DFT results

Crystal & Method & ΔH$_{f}$ [eV/atom] \\
\hline
anti-K2NiF4-type K$_{4}$OBr$_{2}$ & vdW-DF-cx & -1.5 \\